With DFT-PBEsol, we obtain for hexagonal Cu1 Ga3 Ge2 Mg3 (P-62m, No. 189) a formation energy of -0.2 eV per atom. Calculations on orthorhombic Mg1 O6 Zn5 (C222, No. 21) with rigid-ion Morse (force field) yield a volume of 12 Å³ per atom. With DFT-HSE06, we obtain for tetragonal Ag1 Cu1 Ir2 (P4/mmm, No. 123) a lowest optical phonon at the zone centre (negative if imaginary) of 61.91 cm⁻¹. With PET-OMat-S (machine-learned potential), we obtain for tetragonal Ag1 Al2 Li1 (P4/mmm, No. 123) a formation energy of -0.1 eV per atom. Calculations on triclinic Ag1 N2 Te1 (P-1, No. 2) with rVV10 yield a formation energy of 0.1 eV per atom. Calculations on monoclinic Ag2 Ba1 S3 Se1 Si1 (Cm, No. 8) with BLYP yield a formation energy of -0.9 eV per atom. Calculations on rhombohedral Al2 In3 P3 Sb2 (R3m, No. 160) (+2.25% shear strain between [11-20] and [0001]) with DFT-HSE06 yield a theoretical band gap of 0.2 eV. With DFT-PBEsol, we obtain for triclinic Br1 Cl5 Cs2 Ga2 (P1, No. 1) (+2% biaxial strain in the (001) plane) a longest distance from Cs to its first shell of neighbours of 3.950 Å and a strain normal to the (001) plane of -0.666 %. With r2SCAN+SOC, we obtain for rhombohedral Be2 Pb3 S3 Se2 (R-3m, No. 166) a formation energy of -0.4 eV per atom. With PET-OMAD-S (machine-learned potential), we obtain for Ta3W4Nb (Pmm2) a shear modulus (Hill average) of 90.12 GPa, a Young's modulus (Hill average) of 239.7 GPa, a Poisson's ratio (Hill average) of 0.330, a longitudinal speed of sound in a polycrystal of 4.590 km/s, a transverse speed of sound in a polycrystal of 2.312 km/s and an elastic Debye temperature of 300.9 K. With DFT-PBEsol, we obtain for tetragonal Au1 N1 Rh1 Sr2 (P4/mmm, No. 123) a density of states within about 0.2 eV of the Fermi level of 0.411 states/eV per atom, a shear modulus (Hill average) of 39.02 GPa, a Young's modulus (Hill average) of 100.1 GPa, an elastic constant C11 of 119.8 GPa, an elastic constant C12 of 26.60 GPa and an elastic constant C13 of 38.04 GPa. With PET-MAD-S 1.6 (machine-learned potential), we obtain for orthorhombic La2 Li1 Mg3 Pd4 (C222, No. 21) a bulk modulus of 69 GPa.